We ran QSGW with the vertex on BiBr (C2/m) and found that its fundamental gap from vertex-corrected quasiparticle self-consistent GW is 1.46 eV and its minimum vertical gap E_g,dir at the vertex-corrected QSGW level is 1.58 eV. We ran QSGW with the vertex on Sc2CF2 (R-3m) and found that its fundamental gap from vertex-corrected quasiparticle self-consistent GW is 2.30 eV and its minimum vertical gap E_g,dir at the vertex-corrected QSGW level is 2.73 eV. When cristobalite-type BPO4 (I-4) is calculated with QSGW with the vertex, the fundamental gap from vertex-corrected quasiparticle self-consistent GW is 11.77 eV and the minimum vertical gap E_g,dir at the vertex-corrected QSGW level is 12.02 eV.